First-principles data

formula & symmetry & case & method & result \\
\hline
hexagonal SnGaHf4N2 & P-6m2 & - & PBEsol & elastic constant C33 274.4 GPa; elastic constant C44 113.8 GPa; Poisson's ratio (Hill average) 0.256; longitudinal speed of sound in a polycrystal 4.921 km/s; transverse speed of sound in a polycrystal 2.820 km/s; elastic Debye temperature 372.6 K \\
SrCuP & P63/mmc & on the lattice of BaCuP & optB88-vdW & lowest optical phonon at the zone centre (negative if imaginary) 77.35 cm⁻¹ \\